## lanthanum tin telluride La2SnTe (C2/c)
r2SCAN+rVV10 results
elastic constant (C44): 16.6 GPa
elastic constant (C55): 17.2 GPa
elastic constant (C66): 58.7 GPa
elastic constant (C15): 0.5 GPa
elastic constant (C25): -0.8 GPa
elastic constant (C35): 1.1 GPa

## calcium aluminum antimonide Ca3AlSb3 (Pnma)
r2SCAN+rVV10 results
elastic constant (C44): 28.4 GPa
elastic constant (C55): 28.6 GPa
elastic constant (C66): 30.3 GPa

## BaCaGaGeN (P21/m)
DFT (r2SCAN) results
elastic constant (C46): -0.7 GPa

## chromium tungsten fluoride CrWF6 (R-3)
r2SCAN+U results
elastic constant (C15): -13.1 GPa

## strontium silver germanide Sr2AgGe2 (C2/m)
DFT (r2SCAN) results
elastic constant (C11): 67.3 GPa
elastic constant (C12): 31.9 GPa
elastic constant (C13): 17.7 GPa
elastic constant (C22): 93.2 GPa
elastic constant (C23): 30.8 GPa
elastic constant (C33): 82.5 GPa

## chromium manganese silicide CrMnSi2 (P21)
DFT (r2SCAN) results
elastic constant (C11): 395 GPa
elastic constant (C12): 104 GPa
elastic constant (C13): 99.9 GPa
elastic constant (C22): 381 GPa
elastic constant (C23): 102 GPa
elastic constant (C33): 394 GPa

## NiHf2N2 (I4/mmm)
DFT (r2SCAN) results
elastic constant (C11): 464 GPa
elastic constant (C12): 182 GPa
elastic constant (C13): 143 GPa
elastic constant (C33): 459 GPa
elastic constant (C44): 125 GPa
elastic constant (C66): 224 GPa

## Cu13Ge3MoS16 (P-43n)
DFT (r2SCAN) results
elastic constant (C11): 115 GPa
elastic constant (C12): 68.7 GPa
elastic constant (C44): 47.5 GPa

## Cr4OF11 (C2)
r2SCAN+U results
elastic constant (C46): 33.4 GPa

## Li3Ga(BO3)2 (P-1)
DFT (r2SCAN) results
elastic constant (C44): 45.3 GPa
elastic constant (C55): 57.5 GPa
elastic constant (C66): 47.4 GPa
elastic constant (C14): -7.7 GPa
elastic constant (C15): 6.2 GPa
elastic constant (C16): 5.9 GPa

## intermetallic Fe2Pd2Au (C2/m)
DFT (r2SCAN) results
elastic constant (C11): 229 GPa
elastic constant (C12): 159 GPa
elastic constant (C13): 113 GPa
elastic constant (C22): 241 GPa
elastic constant (C23): 116 GPa
elastic constant (C33): 280 GPa

## neodymium copper oxide NdCuO2 (R-3m)
DFT (r2SCAN) results
elastic constant (C11): 174 GPa
elastic constant (C12): 69.0 GPa
elastic constant (C13): 87.8 GPa
elastic constant (C33): 234 GPa
elastic constant (C44): 10.6 GPa
elastic constant (C14): -2.1 GPa

## ordered SnTe0.5Se0.5 (R-3m)
r2SCAN+rVV10 results
elastic constant (C11): 91.6 GPa
elastic constant (C12): 23.5 GPa
elastic constant (C13): 37.8 GPa
elastic constant (C33): 74.0 GPa
elastic constant (C44): 50.5 GPa
elastic constant (C14): 21.9 GPa

## intermetallic Sc2AgZn16 (R3m)
DFT (r2SCAN) results
elastic constant (C11): 174 GPa
elastic constant (C12): 66.1 GPa
elastic constant (C13): 58.8 GPa
elastic constant (C33): 179 GPa
elastic constant (C44): 48.7 GPa
elastic constant (C14): -4.2 GPa

## C10H12BrNO3S (P21)
r2SCAN+rVV10 results
elastic constant (C46): 2.0 GPa

## gold tin arsenide AuSnAs2 (C2/m)
DFT (r2SCAN) results
elastic constant (C46): -5.4 GPa

## AuGeSe3 (C2/m)
r2SCAN+rVV10 results
elastic constant (C11): 34.8 GPa
elastic constant (C12): 13.9 GPa
elastic constant (C13): 11.8 GPa
elastic constant (C22): 114 GPa
elastic constant (C23): 32.5 GPa
elastic constant (C33): 44.2 GPa

## Au2InAlTe4 (I-4)
r2SCAN+rVV10 results
elastic constant (C11): 70.1 GPa
elastic constant (C12): 47.5 GPa
elastic constant (C13): 48.2 GPa
elastic constant (C33): 68.2 GPa
elastic constant (C44): 23.9 GPa
elastic constant (C66): 25.2 GPa

## wurtz-stannite Cu2MnSiSe4
DFT (r2SCAN) results
elastic constant (C11): 103 GPa
elastic constant (C12): 51.3 GPa
elastic constant (C13): 44.8 GPa
elastic constant (C22): 97.6 GPa
elastic constant (C23): 43.8 GPa
elastic constant (C33): 122 GPa

## intermetallic La3Rh2Al4 (C2/m)
DFT (r2SCAN) results
elastic constant (C11): 101 GPa
elastic constant (C12): 62.7 GPa
elastic constant (C13): 43.9 GPa
elastic constant (C22): 130 GPa
elastic constant (C23): 42.5 GPa
elastic constant (C33): 125 GPa

## intermetallic SrCu2In2 (C2/m)
DFT (r2SCAN) results
elastic constant (C44): 37.3 GPa
elastic constant (C55): 24.6 GPa
elastic constant (C66): 16.4 GPa
elastic constant (C15): -5.6 GPa
elastic constant (C25): 3.8 GPa
elastic constant (C35): -14.6 GPa

## intermetallic SrPdIn (P-62m)
DFT (r2SCAN) results
elastic constant (C11): 77.4 GPa
elastic constant (C12): 42.8 GPa
elastic constant (C13): 52.6 GPa
elastic constant (C33): 71.8 GPa
elastic constant (C44): 32.3 GPa

## Sr2MgAu3Zn4 (P-4m2)
DFT (r2SCAN) results
elastic constant (C11): 80.7 GPa
elastic constant (C12): 49.1 GPa
elastic constant (C13): 56.9 GPa
elastic constant (C33): 101 GPa
elastic constant (C44): 26.7 GPa
elastic constant (C66): 20.6 GPa

## intermetallic Mg8IrIn2 (Immm)
DFT (r2SCAN) results
elastic constant (C11): 118 GPa
elastic constant (C12): 35.1 GPa
elastic constant (C13): 10.5 GPa
elastic constant (C22): 69.5 GPa
elastic constant (C23): 45.0 GPa
elastic constant (C33): 81.1 GPa